{"compound": "short-circuited Mo(110)/Pca2_1-Hf₀.₅Zr₀.₅O₂(001)/Mo(110) heterostructure", "system": "8 cation planes thick, ordered alloy, bcc Mo strained to fit the film, abrupt single-domain model, polarization counted from cubic fluorite, with W in place of all the outermost cations and 1 O added for each outermost cation at its top interface, polarized toward the top interface", "method": "PBEsol on r²SCAN+rVV10 geometries", "remark": "the same calculation in HSE06 missed its lab check", "electron barrier (interface that the polarization points away from) [eV]": 1.41, "electron barrier (interface that the polarization points toward) [eV]": 1.16, "hole barrier (interface that the polarization points away from) [eV]": 2.64, "hole barrier (interface that the polarization points toward) [eV]": 2.89}
{"compound": "short-circuited ZrN(111)/Pca2_1-ZrO₂(001)/ZrN(111) heterostructure with each electrode terminated by its Zr plane", "system": "8 cation layers thick, ZrN (NaCl structure) strained to the film's in-plane lattice, single-domain state, abrupt interfaces, polarization zero at cubic fluorite", "method": "r²SCAN+rVV10", "remark": "the same calculation in HSE06 missed its lab check; the electrode is strained by up to 6.2%; a band edge is near the Fermi level in r2SCAN+rVV10, so carriers may spill into the film", "electron barrier (interface that the polarization points away from) [eV]": 0.68, "electron barrier (interface that the polarization points toward) [eV]": 0.29, "hole barrier (interface that the polarization points away from) [eV]": 3.73, "hole barrier (interface that the polarization points toward) [eV]": 4.13}
{"compound": "(001)-oriented ferroelectric PbTiO₃ film (P4mm) sandwiched between short-circuited TiN(001) electrodes", "system": "16 cation planes thick, ending in TiO2 below and PbO above, rock-salt TiN strained to fit the film, abrupt single-domain model, polarized toward the top interface", "method": "LDA on r²SCAN+rVV10 geometries", "remark": "the same calculation in HSE06 missed its lab check; the electrode is strained by up to 8.1%; sensitive to the k-mesh; carriers spilled into the film in r2SCAN+rVV10, so barriers and fields reflect a pinned band edge, not the interface", "electron barrier (interface that the polarization points away from) [eV]": -0.06, "electron barrier (interface that the polarization points toward) [eV]": -0.25, "hole barrier (interface that the polarization points away from) [eV]": 1.68, "hole barrier (interface that the polarization points toward) [eV]": 1.87}
{"compound": "wurtzite-phase Al₀.₆₇Sc₀.₃₃N (0001) layer between two grounded W-terminated WN (0001) contacts", "system": "film thickness: 8 cation planes, alloy order: zigzag minority-cation chains, electrodes: NiAs-type WN strained to the film, interfaces: abrupt, single domain", "method": "LDA on r²SCAN+rVV10 geometries", "remark": "the same calculation in HSE06 missed its lab check", "electron barrier (interface that the polarization points away from) [eV]": 0.40, "electron barrier (interface that the polarization points toward) [eV]": 1.22, "hole barrier (interface that the polarization points away from) [eV]": 2.42, "hole barrier (interface that the polarization points toward) [eV]": 1.60}
{"compound": "short-circuited W(110)/Pca2_1-Hf₀.₅Zr₀.₅O₂(001)/W(110) heterostructure", "system": "8 cation planes thick, ordered alloy, bcc W strained to fit the film, abrupt single-domain model, polarization counted from cubic fluorite, with Ti in place of all the outermost cations at its top interface, polarized away from the top interface", "method": "TASK on r²SCAN+rVV10 geometries", "remark": "the same calculation in HSE06 missed its lab check", "electron barrier (interface that the polarization points away from) [eV]": 2.18, "electron barrier (interface that the polarization points toward) [eV]": 2.33, "hole barrier (interface that the polarization points away from) [eV]": 3.20, "hole barrier (interface that the polarization points toward) [eV]": 3.05}
{"compound": "a shorted capacitor of wurtzite Al0.67Sc0.33N (0001) between Pt(111) electrodes", "system": "8 cation planes thick, ordered alloy with zigzag chains of the rarer cation, fcc Pt strained to fit the film, abrupt single-domain model, with 2/3 N added for each outermost cation at its top interface, polarized toward the top interface", "method": "RPBE on r²SCAN+rVV10 geometries", "remark": "the same calculation in HSE06 missed its lab check", "electron barrier (interface that the polarization points away from) [eV]": 1.60, "electron barrier (interface that the polarization points toward) [eV]": 1.97, "hole barrier (interface that the polarization points away from) [eV]": 1.36, "hole barrier (interface that the polarization points toward) [eV]": 0.99}
{"compound": "short-circuited TiN(111)/Pca2_1-Hf₀.₅Zr₀.₅O₂(001)/TiN(111) heterostructure with each electrode terminated by its Ti plane", "system": "t = 8 cation layers, ordered alloy, B1 TiN strain-matched to the film, abrupt monodomain model, P = 0 for cubic fluorite, 1/2 excess O per outermost cation at the top interface, P pointing from top to bottom", "method": "PBEsol with a finer k-mesh on r²SCAN+rVV10 geometries", "remark": "the same calculation in HSE06 missed its lab check; the film became distorted at an interface", "electron barrier (interface that the polarization points away from) [eV]": 0.55, "electron barrier (interface that the polarization points toward) [eV]": 0.45, "hole barrier (interface that the polarization points away from) [eV]": 3.46, "hole barrier (interface that the polarization points toward) [eV]": 3.56}
{"compound": "metal–ferroelectric–metal stack (P4mm KNbO₃ (001) film, CoAl (001) electrodes with Co termination, short-circuited)", "system": "film: 17 cation layers, termination: NbO₂, electrodes: CoAl (CsCl prototype) strained to the film, model: abrupt single-domain", "method": "RPBE on r²SCAN+rVV10 geometries", "remark": "the same calculation in HSE06 missed its lab check; sensitive to the k-mesh; carriers spilled into the film in r2SCAN+rVV10, so barriers and fields reflect a pinned band edge, not the interface", "electron barrier (interface that the polarization points away from) [eV]": 0.37, "electron barrier (interface that the polarization points toward) [eV]": -0.37, "hole barrier (interface that the polarization points away from) [eV]": 1.27, "hole barrier (interface that the polarization points toward) [eV]": 2.01}